Computed values

ThTc2Ru2B4 (P4_2, #77), wavelength: 633, thickness: 10 by r2SCAN, for the best-conducting or the mean polarisation → energy of the first plasmon for the polarisation of highest conductivity or averaged over polarisations 18.73 eV
Ca2YN2 (P-3m1), wavelength: 633, thickness: 10 by r2SCAN, for the best-conducting or the mean polarisation → energy of the first plasmon for the polarisation of highest conductivity or averaged over polarisations 1.16 eV, photon energy at which the interband ε2 reaches 1 for the best-conducting or the mean polarization 1.90 eV